Calculated properties

compound	space group	system	functional	remark	result
FeNb<sub>2</sub>TaZr<sub>2</sub>	C2/m	-	BEEF-vdW	-	volume 18.8 Å3/atom
CN<sub>2</sub>O<sub>2</sub>Y<sub>2</sub> (11-20)	P-3m1	film 3.7 angstroms in thickness	HSE12	doubtful: it includes the strain energy of another functional's geometry	surface energy 0.90 J/m^2
Al<sub>3</sub>V<sub>5</sub> (100)	I-4m2	film 7.4 angstroms in thickness	WC	-	WF 4.14 eV
ordered In<sub>0.5</sub>Ga<sub>0.5</sub>Sb	P3m1	-	DFT (PBEsol)	-	volume 31.6 Å3/atom
CaHf<sub>2</sub>Ir<sub>2</sub> (100)	I4/mmm	film 4.4 angstroms in thickness	r2SCAN meta-GGA	doubtful	density of states within about 0.2 eV of the Fermi energy 0.878 states/eV per atom
As<sub>7</sub>Cu<sub>6</sub>PbPt<sub>2</sub>Sr<sub>4</sub>	C2	closely spaced impurity pair	HSE12s	doubtful: it includes the strain energy of another functional's geometry	binding energy E<sub>b</sub> of the defect pair (negative for attraction) 0.024 eV
RhAl6Ge2	P31m	-	DFT (PBEsol)	-	density of states within about 0.4 eV of the Fermi energy 0.241 states/eV per atom
FeRhPd	P4/nmm	(100) surface, 5.4 Å film	HSE06 hybrid DFT	-	density of states within about 0.2 eV of the Fermi energy 0.265 states/eV per atom; near-E<sub>F</sub> spin polarization -23.45 %; maximum local spin moment 3.581 μB
Ba2Sr3CaO6	C2	-	HSE06 hybrid DFT	doubtful: two programs disagree under PBEsol	calculated energy gap 4.22 eV
B<sub>2</sub>Ga<sub>2</sub>O<sub>7</sub>Sr	R32	substitutional Ge impurity at the B site, 1/8 substitution	r2SCAN+rVV10	-	calculated electronic gap between occupied and empty levels 1.623 eV
AgBaPdSr	F-43m	-	HSE06 hybrid DFT	-	density of states within about 0.4 eV of the Fermi energy 0.471 states/eV per atom
TaMo3	P4/mmm	neutral Ta-on-Mo antisite (next to 8 Mo), 32-atom cell, Ta-rich	DFT (PBEsol)	-	formation energy -0.50 eV
Al<sub>2</sub>Co<sub>3</sub>Cu<sub>2</sub>	R3m	-	DFT (PBEsol)	-	calculated energy gap 0.00 eV
hafnium(IV) oxide (HfO<sub>2</sub>)	Pbcn	(100) face, film 9.8 angstroms in thickness	r2SCAN meta-GGA	-	ionization energy 7.68 eV
TlMnCl3	Pnma	(010) surface, 5.6 Å film	r2SCAN meta-GGA	-	surface energy 0.26 J/m^2
B<sub>2</sub>Nb<sub>3</sub> (101)	P4/mbm	film 8.7 angstroms in thickness	HSE06 hybrid DFT	-	density of states within about 0.2 eV of the Fermi energy 0.395 states/eV per atom
Ag3Al7	-	(110) film, about 12 Å thick ({551} on the underlying cubic axes)	TM	-	density of states within about 0.2 eV of the Fermi energy 0.384 states/eV per atom
Nb<sub>9</sub>Se<sub>2</sub>Te<sub>4</sub>	C2/m	-	PET-MAD-S 1.6 (machine-learned potential)	doubtful: it includes the strain energy of another functional's geometry	enthalpy of formation -0.52 eV atom⁻¹
As<sub>8</sub>VW	C2	-	r2SCAN+SOC	-	density of states within about 0.4 eV of the Fermi energy 0.319 states/eV per atom
AuCaP (11-20)	P6<sub>3</sub>/mmc	film 4.2 angstroms in thickness	DFT (PBEsol)	-	ionization energy 4.01 eV
F<sub>6</sub>NiPb	R-3	-	HSE06 hybrid DFT	-	maximum local spin moment 1.804 μB
Ba2SnBi2	Cmc21	-	r2SCAN+rVV10	-	volume 39.6 Å3/atom
dititanium carbide (Ti<sub>2</sub>C)	I4<sub>1</sub>/amd	substitutional Au impurity at the Ti site, 1/16 substitution	rev-vdW-DF2	-	density of states within about 0.4 eV of the Fermi energy 0.685 states/eV per atom
ordered Ba<sub>0.75</sub>Ca<sub>0.25</sub>Se	Cmmm	substitutional As impurity at the Se site (next to 5 Ba and 1 Ca), 1/16 substitution	r2SCAN meta-GGA	doubtful: two programs disagree under PBEsol	maximum local spin moment 0.617 μB